First-principles data

amorphous InGaZnO4 of low density (4.75 g/cm³), Ga atom (bonded to 4 O; 3.47 Å from the defect) at interstitial H (charge +1; as a hydroxyl; nearest metals Zn at 2.4 Å, Ga at 2.5 Å, Ga at 2.6 Å, In at 2.8 Å and In at 3.0 Å) | r2SCAN (remark: not checked against measurements; a learned potential made the glass; includes a lasting rearrangement of the glass; without the cell's charged background, about 0.2 eV higher per unit of positive charge; with the core hole its sign may differ) | initial-state Ga 1s binding-energy shift (relative to its element's mean in the defect-free film) 0.11 eV | initial-state Ga 1s binding-energy shift (relative to the same atom without the defect) 0.13 eV